Computed values

Within r2SCAN, Sc2Pt4InSi in Amm2 is found to have an imaginary part of the dielectric constant due to interband transitions at 3 eV of 14 and an imaginary part of the dielectric constant due to interband transitions at 5 eV of 11.